## Si dangling bond (backed by three C) with B in place of the Si near the interface of nitrided SiO2 on the polar faces of 4H-SiC, 0.7 Å into the 4H-SiC from interface 1, the Si face, (0001), of 4H-SiC against nitrided SiO2
HSE06 results
remark: one site in one model
net magnetic moment (spin only) in charge state 0: 0.00 μB
d(B–C), shortest bond of the B atom, q = 0: 1.636 Å
IAO partial charge on B (charge state 0): 0.24 e